formula & space group & system & method & remark & result \\
\hline
clean Ir(111) & - & Hf atom (in Cl3Hf; bonded to 3 Cl, and to 3 Ir of the surface) of the adsorbed product of the step HfCl4 → HfCl3* + Cl*, surface coverage 0.98 nm⁻² & r2SCAN ΔSCF on r2SCAN+rVV10 geometries & not checked against measurements; the product may have lower forms; less sure for a transition metal in a compound & core-level Hf 4f7/2 binding-energy shift (relative to Hf bonded to 4 Cl in gaseous HfCl4, after adding the adsorbate-free surface's work function) -3.09 eV; initial-state part of the Hf 4f7/2 shift (relative to Hf bonded to 4 Cl in gaseous HfCl4, after adding the adsorbate-free surface's work function) -0.39 eV; final-state (screening) part of the Hf 4f7/2 shift (relative to Hf bonded to 4 Cl in gaseous HfCl4, after adding the adsorbate-free surface's work function) -2.70 eV \\
cuprite cuprous oxide & - & P in an interstitial position (Pᵢ) & DD-RSH-CAM & this charge state isn't settled & distance from the P atom to its nearest neighbour, O (charge +1) 1.58 Å; distance from the P atom to its nearest neighbour, O (charge 0) 1.60 Å; distance from the P atom to its nearest neighbour, O (charge -1) 1.60 Å \\
clean Rh(111) & - & C atom (in CH3AlCl; bonded to 3 H and Al) of reacted AlMe2Cl (split into CH3AlCl (on Rh) and CH3 (on Rh)), surface coverage 1.01 nm⁻² & RPBE ΔSCF on r2SCAN+rVV10 geometries & not checked against measurements; other products may be lower & core-level C 1s binding-energy shift (relative to C bonded to 3 H and Al in gaseous AlMe2Cl, after adding the adsorbate-free surface's work function) -1.73 eV \\
amorphous HfO2 with 6.7 F per nm² & - & band of the Hf-F stretch of F bonded to two Hf (mixed with the skeletal bend at Hf bonded to four F and three O; 2 modes per cell), 1.2 nm² cell & PBEsol & not checked against measurements; one small patch, and a learned potential made the glass; less sure, as it couples to atoms that were held; rough, from few k-points & infrared intensity (per cell, summed over both in-plane directions) 55 km/mol \\
the gas-phase reaction Ru(C2H5)Cp(CO)2 + Si(OH)(NH2)3 → Ru(OSi(NH2)3)Cp(CO)2 + C2H6 & - & second reactant: a molecular model of a silanol on nitride; surface modeled: silicon nitride & transition-state theory with Eckart tunneling on ωB97M-V//ωB97X-D3(BJ) & not checked against measurements & log10 of the reaction probability per collision (100 °C, high-pressure limit) -34.6; log10 of the reaction probability per collision (200 °C, high-pressure limit) -28.8; log10 of the reaction probability per collision (300 °C, high-pressure limit) -25.1; log10 of the reaction probability per collision (400 °C, high-pressure limit) -22.4 \\
initially bare Ni(111), after adsorbing 9.6 Cl per nm² & - & reaction 1/2 Cl2(g) → Cl(surface), 0.62 nm² cell & r2SCAN+rVV10 & this method missed its lab check & mean reaction energy (from zero up to this coverage) -2.03 eV; mean reaction energy (from 6.4 per nm² up to this coverage) -0.98 eV \\
alpha-alumina & R3̄c, no. 167 & Ru-on-Al substitution (Ru_{Al}), overall spin moment 0 μB when the defect charge is -1, 1 μB when it is -2 & DD-r2SCAN & one charge is never the lowest (negative U); such values missed their lab check & vertical photoionization energy (electron release from charge -2) 3.09 eV; vertical emission energy if radiative (hole capture at charge -2) 7.06 eV \\
an isolated pair of neutral Mo and Os atoms & - & lowest electronic state found, positive if the Os end is positive & scalar-relativistic r2SCAN & - & dipole moment (1.4 Å apart) -0.73 D; dipole moment (1.5 Å apart) -0.59 D; dipole moment (1.6 Å apart) -0.50 D; dipole moment (1.8 Å apart) -0.68 D; dipole moment (2 Å apart) -1.22 D \\
polar orthorhombic Hf₀.₅Zr₀.₅O₂ with Ti substituting for 6.25% of the cations & - & film orientation (111), biaxial strain -1%, one Hf₁₅Zr₁₅Ti₂O₆₄ SQS, switching path: uniform, via tetragonal & PBEsol & not checked against measurements & switching barrier 54.8 meV per formula unit; energy of the reversed state relative to the start, with the dopants left in place 0.9 meV per formula unit; spontaneous polarization (half the charge switched along c) 56.8 μC/cm² \\
silicon (Si) & - & Li–Zn defect pair (Liᵢ–Zn_{Si}), overall spin moment 1 μB when the defect charge is 0, 0 μB when it is -1 & HISS & such values missed their lab check & vertical emission energy if radiative (electron capture at charge 0) 0.83 eV; vertical photoionization energy (electron release from charge -1) 1.19 eV; vertical emission energy if radiative (hole capture at charge -1) 0.23 eV; vertical photoionization energy (hole release from charge 0) 0.59 eV \\
the gas-phase reaction Al(CH3)3 + Si(OH)(CH3)(OSiH3)2 → Al(OSi(CH3)(OSiH3)2)(CH3)2 + CH4 & - & second reactant: a molecular model of a silanol beside a methyl; surface modeled: a low-k organosilicate & transition-state theory with Eckart tunneling on ωB97M-V//ωB97X-D3(BJ) & not checked against measurements; overstated, as the saddle lies below the reactants & log10 of the reaction probability per collision (100 °C, high-pressure limit) -3.2; log10 of the reaction probability per collision (200 °C, high-pressure limit) -4.0; log10 of the reaction probability per collision (300 °C, high-pressure limit) -4.5; log10 of the reaction probability per collision (400 °C, high-pressure limit) -4.8 \\
gaseous PtCl2(CO)2 & - & name: dicarbonyldichloroplatinum & binary-encounter-Bethe (BEB) theory on Hartree-Fock orbitals with an ωB97M-V threshold & not checked against measurements; Hartree-Fock's electronic state may differ from DFT's & electron-impact ionization rate coefficient (Maxwellian electrons, kT = 2 eV) 2.8e-16 m³/s; electron-impact ionization rate coefficient (Maxwellian electrons, kT = 3 eV) 2.6e-15 m³/s; electron-impact ionization rate coefficient (Maxwellian electrons, kT = 5 eV) 1.8e-14 m³/s; electron-impact ionization rate coefficient (Maxwellian electrons, kT = 10 eV) 1e-13 m³/s \\
gaseous Nb(NtBu)(NEt2) & - & name: (tert-butylimido)(diethylamido)niobium & binary-encounter-Bethe (BEB) theory on Hartree-Fock orbitals with an ωB97M-V threshold & not checked against measurements; Hartree-Fock's electronic state may differ from DFT's; a ground state's spin is unsure & peak total electron-impact ionization cross section 30.9 Å²; electron energy at the peak of the ionization cross section 74 eV \\
gaseous MoCp2(NH2)2 & - & name: diamidobis(cyclopentadienyl)molybdenum & binary-encounter-Bethe (BEB) theory on Hartree-Fock orbitals with an ωB97M-V threshold & not checked against measurements; Hartree-Fock's electronic state may differ from DFT's & total electron-impact ionization cross section at 50 eV 31.3 Å²; total electron-impact ionization cross section at 70 eV 33.0 Å²; total electron-impact ionization cross section at 100 eV 32.0 Å²; total electron-impact ionization cross section at 200 eV 25.4 Å²; total electron-impact ionization cross section at 500 eV 14.9 Å²; total electron-impact ionization cross section at 1000 eV 9.04 Å² \\
MoO2Cl2 adsorbed on Mo(110) precovered with 3.6 CH3 per nm² & - & 1.12 nm² cell & rev-vdW-DF2 & this method missed its lab check on clean surfaces & adsorption energy (negative if bound) -4.44 eV \\
titanium-doped tetragonal-phase ZrO₂ (P42/nmc), doping level 18.8% of cation sites & - & 0 GPa, Zr₂₆Ti₆O₆₄ quasirandom supercell, single configuration & HSE06 & not checked against measurements; the tetragonal cell is distorted, and is tetragonal only on average & mean optical permittivity 4.79 \\